Crystal & Method & W–F bond distance (reacting bond, first reactant) [Å] & W–F Mayer bond order in the first reactant (reacting bond) & Hirshfeld charge q_W in reactant 1 [e] & Second reactant's reacting H–O bond length [Å] & MBO of the reacting H–O bond in reactant 2 \\
\hline
gas-phase conversion of W(OH)F5 to W(OH)2F4 via protonolysis by H2O with release of HF & ωB97X-D3(BJ) & 1.85 & 1.04 & 0.96 & 0.96 & 1.00 \\